crystal & space group & case & theory & remark & ΔE$_f$ [eV] \\
\hline
ordered Mg$_{0.25}$Cd$_{0.5}$Zn$_{0.25}$O & Pm & neutral O interstitial (O$_\text{i}$), 32-atom supercell, referenced to the pure elements & PBEsol & - & 1.01 \\
ordered W$_{0.25}$Mo$_{0.75}$S$_2$ & Imm2 & neutral S interstitial (S$_\text{i}$), 24-atom supercell, referenced to the pure elements & PET-OMat-S+D3(BJ) (machine-learned potential) & - & 2.52 \\
ZnSiO$_3$ & C2/m & neutral H at an interstitial site (H$_\text{i}$), 30-atom supercell, referenced to the pure elements & PBE & - & 1.88 \\
SbVC2 & R3m & neutral V-on-Sb antisite, 28-atom cell, from the pure elements & PBEsol & doubtful: it includes the strain energy of another functional's geometry & -0.84 \\
wulfenite (PbMoO$_4$) & - & neutral O-site vacancy (V$_\text{O}$), 24-atom supercell, referenced to the pure elements & r²SCAN & - & 5.17 \\
HfZrCN & R3m & neutral Hf vacancy, 28-atom cell, from the pure elements & PET-OMAD-S (machine-learned potential) & - & 6.04 \\
ordered Hf$_{0.125}$Ti$_{0.875}$Si & Pm & neutral Si-site vacancy (V$_\text{Si}$) (site 7 of 8), 32-atom supercell, referenced to the pure elements & PET-OMat-S (machine-learned potential) & - & 2.32 \\
TiTaSi4 & Amm2 & neutral Si vacancy (site 3 of 4), 30-atom cell, from the pure elements & r²SCAN+rVV10 & doubtful: it includes the strain energy of another functional's geometry & 0.30 \\